According to N12, Cd2HfTiO6 in R3 (+3% uniaxial strain along [0001], other dimensions held) (remark: doubtful) has a harmonic mean of the directional hole effective masses of 1.817 m_e.
At the AM05 level, Au1 Cu1 Ni8 Sn2 in P3m1, no. 156 (remark: doubtful: it includes the strain energy of another functional's geometry) shows a ΔHf of -0.06 eV atom⁻¹.
At the SOGGA level, Sr4In2C in I41/amd shows a D(E) averaged from about 0.4 eV below to about 0.4 eV above EF of 0.936 states/eV per atom.
At the DFT-HSE06 level, Br12 Os1 Te2 in C2/m, no. 12 shows a calculated VBM–CBM gap of 1.12 eV.
According to DFT-PBEsol, hafnium dodecaboride (HfB12) in Fm-3m, no. 225 has a spectral reflectance at 589 nm of 23.59 %, a n at 589 nm of 1.929, an imaginary refractive index (589 nm) of 1.233, a n at 193 nm of 2.252 and an imaginary refractive index (193 nm) of 1.643.
According to PBEsol+DMFT, Co2AgS4 in Fd-3m has a largest long-lived d-shell local moment in the paramagnetic state of 0.096 μ_B, a max. d-shell μ_inst of 1.320 μ_B and a mass enhancement factor of 1.128.
According to DFT (LDA), C8H7NO2 in P21, no. 4 has a calculated VBM–CBM gap of 2.39 eV.
At the DFT-HSE06 level, LiSr2AgO4 in P4/mmm shows a ΔHf of -1.81 eV atom⁻¹.
According to DFT (LDA), Au2 Ca1 S4 Si1 in I222, no. 23 has an electron effective mass of 0.40 m_e.
At the SCAN+rVV10 level, Ba3SeO6 in R-3 shows a calculated Eg (direct) of 3.289 eV.
At the MS-PBEl level, Ba2 Hg1 Pt3 Sn4 in P-4m2, no. 115 shows a ΔHf of -0.75 eV atom⁻¹.
At the WC level, Co1 Ti1 in Pm-3m, no. 221 (-3.6% uniaxial strain along [111], other dimensions held) (remark: doubtful) shows a highest spin magnetic moment among all atomic sites of 0.681 μ_B and a strain energy of 6.730 meV/atom.
At the MACE-MPA-0 (machine-learned potential) level, Mg1 P1 Zr3 in Pm-3m, no. 221 shows a ΔHf of -0.28 eV atom⁻¹.
At the DFT-r2SCAN level, Ni3 Pd3 Pt2 in R3m, no. 160 (spins ferromagnetic) shows a magnetic moment per atom of 0.54 μB per atom.
According to MACE-MPA-0 (machine-learned potential), B2 Fe1 Ir1 Sc1 in I-4m2, no. 119 has a lowest optical-branch frequency at the BZ center (negative for an imaginary mode) of 133.7 cm⁻¹.
At the DFT-r2SCAN level, Ag1 Ir2 Zn5 in I4/mmm, no. 139 (+1% uniaxial strain along [100]) shows a volume per atom of 14.1 Å3/atom.